DFT results

In$_{2}$AlAs$_{3}$ in Pm, No. 6; DFT (PBEsol); energy of formation -0.27 eV/atom